Computed values

With r²SCAN+rVV10 with PBEsol's Born charges and ε∞, we obtain for the 8-formula-unit anatase TiO2 cell containing 4 Sc_Ti and 2 oxygen vacancies (V_O) (lowest-energy configuration in the search, zero-stress geometry, symmetry C2/m, a ≤ b along the parent anatase axes, single-domain crystal at constant strain, 0 K) (remark: this method missed its lab check; the anatase cell is partly reconstructed) a lowest principal static k-value of 12.6, a middle eigenvalue of ε_static of 13.4 and a largest eigenvalue of the static dielectric tensor of 20.3.
Calculations on perovskite SrHfO3 with 1 Y for Hf and 1 interstitial H in 8 formula units (lowest arrangement found, stress-free, space group P1, pseudocubic axes a ≤ b ≤ c, single domain at 0 K and fixed strain) with r²SCAN+rVV10 with PBEsol's Born charges and ε∞ (remark: this method missed its lab check) yield a lowest principal static k-value of 23.8, a middle eigenvalue of ε_static of 27.8 and a largest eigenvalue of the static dielectric tensor of 35.7.
Calculations on rutile-structured TiO2 with Ti-site Sn substitution (1 in 8 f.u.) ((101) film coherently strained to RuO2, space group P1, axes of the ideal rutile cell, single domain at 0 K and constant strain) with DFT (PBEsol) (remark: the same calculation in r2SCAN+rVV10 missed its lab check; a very soft mode makes the permittivity uncertain normal to the film; functionals disagree on whether it's polar; for one orientation of the dopants; the cell is polar, so this may be a frozen ferroelectric's response; undoped rutile TiO2 comes out much too soft) yield a lowest principal static k-value of 151, a middle eigenvalue of ε_static of 201 and a largest eigenvalue of the static dielectric tensor of 381.
With DFT (PBEsol), we obtain for Be-doped rock-salt MgO (4 Be replacing Mg in 16 formula units) (one special quasirandom structure, stress-free geometry, space group P1, pseudocubic a ≤ b ≤ c, mechanically clamped single domain at 0 K) (remark: the same calculation in r2SCAN+rVV10 missed its lab check; r2SCAN+rVV10 misses the rise in permittivity seen in real (Be,Mg)O films) a lowest principal static k-value of 9.16, a middle eigenvalue of ε_static of 9.58 and a largest eigenvalue of the static dielectric tensor of 12.0.
With DFT (LDA), we obtain for rutile TiO2 with 1 Al for Ti and 1 Ta for Ti in 8 formula units (lowest arrangement found, (101) film clamped to the lattice of IrO2, space group P1, the ideal rutile cell's axes, single domain at 0 K and fixed strain) (remark: the same calculation in r2SCAN+rVV10 missed its lab check; for one orientation of the dopants; undoped rutile TiO2 comes out much too soft) a lowest principal static k-value of 72.2, a middle eigenvalue of ε_static of 86.8 and a largest eigenvalue of the static dielectric tensor of 149.
With DFT (PBEsol), we obtain for rutile TiO2 with 2 Ti replaced by In and 1 by Mo in a supercell of 8 formula units (most stable arrangement identified, unstressed, Imm2 (No. 44), ideal rutile frame with a ≤ b, mechanically clamped monodomain at 0 K) (remark: the same calculation in r2SCAN+rVV10 missed its lab check; the cell is polar, so this may be a frozen ferroelectric's response; undoped rutile TiO2 comes out much too soft) a lowest principal static k-value of 19.4, a middle eigenvalue of ε_static of 55.7 and a largest eigenvalue of the static dielectric tensor of 138.
Calculations on rutile TiO2 with 2 Y for Ti and 1 O vacancy in 8 formula units (lowest arrangement found, (101) film clamped to the lattice of RuO2, space group P1, the ideal rutile cell's axes, single domain at 0 K and fixed strain) with r²SCAN+rVV10 with PBEsol's Born charges and ε∞ (remark: this method missed its lab check; the rutile cell is partly reconstructed; the cell is polar, so this may be a frozen ferroelectric's response; undoped rutile TiO2 comes out much too soft) yield a lowest principal static k-value of 20.6, a middle eigenvalue of ε_static of 34.5 and a largest eigenvalue of the static dielectric tensor of 62.0.
Calculations on rutile TiO2 with 1 Al for Ti and 1 V for Ti in 8 formula units (lowest arrangement found, stress-free, space group P1, the ideal rutile cell's axes a ≤ b, single domain at 0 K and fixed strain) with r²SCAN+rVV10 with PBEsol's Born charges and ε∞ (remark: this method missed its lab check; the cell is polar, so this may be a frozen ferroelectric's response; undoped rutile TiO2 comes out much too soft) yield a lowest principal static k-value of 51.4, a middle eigenvalue of ε_static of 53.7 and a largest eigenvalue of the static dielectric tensor of 66.2.
Calculations on perovskite SrTiO3:N,F (1 N_O + 1 F_O per 8 f.u.) (lowest-energy configuration found, zero stress, space group P1, pseudocubic axes a ≤ b ≤ c, single-domain response at 0 K and constant strain) with DFT (LDA) (remark: the same calculation in r2SCAN+rVV10 missed its lab check; a very soft mode makes the permittivity uncertain along one axis; functionals disagree on how polar it is; the cell is polar, so this may be a frozen ferroelectric's response; its symmetry isn't settled; omits the quantum motion that keeps real SrTiO3 non-polar) yield a lowest principal static k-value of 209, a middle eigenvalue of ε_static of 248 and a largest eigenvalue of the static dielectric tensor of 317.
With DFT (LDA), we obtain for perovskite-type KNbO3 ((001) film at +1% biaxial strain, space group Amm2, pseudocubic axes a ≤ b, single domain at 0 K and fixed strain) (remark: the same calculation in r2SCAN+rVV10 missed its lab check; functionals disagree over twofold along one direction; the cell is polar, so this may be a frozen ferroelectric's response) a lowest principal static k-value of 29.4, a middle eigenvalue of ε_static of 43.7 and a largest eigenvalue of the static dielectric tensor of 198.
Calculations on rutile-structured TiO2 with Ti-site Si substitution (1 in 8 f.u.) (stress-free, space group C2/m, the ideal rutile cell's axes a ≤ b, single domain at 0 K and fixed strain) with DFT (PBEsol) (remark: the same calculation in r2SCAN+rVV10 missed its lab check; undoped rutile TiO2 comes out much too soft) yield a lowest principal static k-value of 76.3, a middle eigenvalue of ε_static of 101 and a largest eigenvalue of the static dielectric tensor of 151.
With DFT (LDA), we obtain for rutile TiO2 ((111) film strained 25% of the way to the lattice of RuO2, space group C2/m, the ideal rutile cell's axes a ≤ b, single domain at 0 K and fixed strain) (remark: the same calculation in r2SCAN+rVV10 missed its lab check; undoped rutile TiO2 comes out much too soft) a lowest principal static k-value of 140, a middle eigenvalue of ε_static of 274 and a largest eigenvalue of the static dielectric tensor of 345.
With r²SCAN+rVV10 with PBEsol's Born charges and ε∞, we obtain for rutile TiO2 ((101) film at -0.5% biaxial strain, space group P21/c, the ideal rutile cell's axes, single domain at 0 K and fixed strain) (remark: this method missed its lab check; functionals disagree over twofold along one direction; undoped rutile TiO2 comes out much too soft) a lowest principal static k-value of 223, a middle eigenvalue of ε_static of 223 and a largest eigenvalue of the static dielectric tensor of 366.
With r²SCAN+rVV10 with PBEsol's Born charges and ε∞, we obtain for the Ruddlesden–Popper (RP) compound Sr3Zr2O7 ((001) film at 0% biaxial strain, space group Cmc21, the ideal Ruddlesden-Popper cell's axes a ≤ b, single domain at 0 K and fixed strain) (remark: not checked against measurements) a lowest principal static k-value of 18.2, a middle eigenvalue of ε_static of 26.9 and a largest eigenvalue of the static dielectric tensor of 34.9.
Calculations on an anatase TiO2/HfO2 (001) superlattice (1 and 1 cation planes in turn, stress-free, space group C2, the ideal anatase cell's axes a ≤ b, single domain at 0 K and fixed strain) with r²SCAN+rVV10 with PBEsol's Born charges and ε∞ (remark: this method missed its lab check; the cell is polar, so this may be a frozen ferroelectric's response) yield a lowest principal static k-value of 13.9, a middle eigenvalue of ε_static of 27.9 and a largest eigenvalue of the static dielectric tensor of 84.3.
With DFT (LDA), we obtain for Al-doped rutile TiO2 with 2 Al replacing Ti and 1 O vacancy per 16 formula units (lowest arrangement found, (110) film at -1% biaxial strain, space group Fmm2, the ideal rutile cell's axes a ≤ b, single domain at 0 K and fixed strain) (remark: the same calculation in r2SCAN+rVV10 missed its lab check; the rutile cell can't hold a distortion that may lower it; functionals disagree on how polar it is; for one orientation of the dopants; the cell is polar, so this may be a frozen ferroelectric's response; undoped rutile TiO2 comes out much too soft) a lowest principal static k-value of 42.9, a middle eigenvalue of ε_static of 132 and a largest eigenvalue of the static dielectric tensor of 208.
Calculations on rutile TiO2 with 1 Sb for Ti and 1 N for O in 8 formula units (lowest arrangement found, stress-free, space group Imm2, the ideal rutile cell's axes a ≤ b, single domain at 0 K and fixed strain) with DFT (PBEsol) (remark: the same calculation in r2SCAN+rVV10 missed its lab check; functionals disagree on how polar it is; the cell is polar, so this may be a frozen ferroelectric's response; undoped rutile TiO2 comes out much too soft) yield a lowest principal static k-value of 112, a middle eigenvalue of ε_static of 117 and a largest eigenvalue of the static dielectric tensor of 244.
Calculations on Be-doped rock-salt MgO (4 Be replacing Mg in 16 formula units) (one quasi-random cell, (111) film clamped to the lattice of VN, space group P1, pseudocubic axes a ≤ b ≤ c, single domain at 0 K and fixed strain) with r²SCAN+rVV10 with PBEsol's Born charges and ε∞ (remark: this method missed its lab check; for one orientation of the dopants; r2SCAN+rVV10 misses the rise in permittivity seen in real (Be,Mg)O films) yield a lowest principal static k-value of 8.46, a middle eigenvalue of ε_static of 9.98 and a largest eigenvalue of the static dielectric tensor of 10.2.
With r²SCAN+rVV10 with PBEsol's Born charges and ε∞, we obtain for Sc-doped rutile TiO2 with 2 Sc replacing Ti and 1 O vacancy per 8 formula units (lowest-energy configuration found, (110) film under +2% biaxial strain, space group Imm2, ideal rutile axes with a ≤ b, single domain, 0 K, constant strain) (remark: this method missed its lab check; functionals disagree on whether it's polar; for one orientation of the dopants; undoped rutile TiO2 comes out much too soft) a lowest principal static k-value of 22.7, a middle eigenvalue of ε_static of 56.2 and a largest eigenvalue of the static dielectric tensor of 288.
With DFT (PBEsol), we obtain for perovskite-type NdGaO3 (SG Pnma, relaxed to σij = 0, pseudocubic a ≤ b ≤ c, one domain, 0 K, fixed strain) a lowest principal static k-value of 20.0, a middle eigenvalue of ε_static of 20.4 and a largest eigenvalue of the static dielectric tensor of 21.4.
With DFT (LDA), we obtain for S-substituted anatase TiO2 (1 S on O sites per 8 formula units) (stress-free, space group Cm, the ideal anatase cell's axes a ≤ b, single domain at 0 K and fixed strain) (remark: the same calculation in r2SCAN+rVV10 missed its lab check; a very soft mode makes the permittivity uncertain along one axis; functionals give different space groups; the cell is polar, so this may be a frozen ferroelectric's response) a lowest principal static k-value of 28.0, a middle eigenvalue of ε_static of 39.8 and a largest eigenvalue of the static dielectric tensor of 178.
With DFT (LDA), we obtain for perovskite SrTiO3 (stress-free, space group I4/mcm, pseudocubic axes a ≤ b ≤ c, single domain at 0 K and fixed strain) (remark: the same calculation in r2SCAN+rVV10 missed its lab check; functionals disagree on whether it's polar; the soft mode is very sensitive to the pseudopotentials; omits the quantum motion that keeps real SrTiO3 non-polar) a lowest principal static k-value of 500, a middle eigenvalue of ε_static of 730 and a largest eigenvalue of the static dielectric tensor of 730.
Calculations on (La, H) co-doped anatase TiO2 (1 La_Ti + 1 H_i in 8 f.u.) (lowest in energy of the arrangements tried, relaxed to σij = 0, P1 space group, ideal anatase frame with a ≤ b, one domain, fixed-strain response at 0 K) with DFT (LDA) (remark: the same calculation in r2SCAN+rVV10 missed its lab check; the cell is polar, so this may be a frozen ferroelectric's response) yield a lowest principal static k-value of 24.7, a middle eigenvalue of ε_static of 31.7 and a largest eigenvalue of the static dielectric tensor of 38.0.
Calculations on Mg-doped rutile TiO2 with 1 Mg replacing Ti and 1 O vacancy per 8 formula units (single-domain (101) thin film coherent with RuO2, at 0 K and constant strain, energetically preferred among sampled configurations, P1 structure, axes of the rutile parent cell) with DFT (PBEsol) (remark: the same calculation in r2SCAN+rVV10 missed its lab check; for one orientation of the dopants; the cell is polar, so this may be a frozen ferroelectric's response; undoped rutile TiO2 comes out much too soft) yield a lowest principal static k-value of 59.6, a middle eigenvalue of ε_static of 68.4 and a largest eigenvalue of the static dielectric tensor of 105.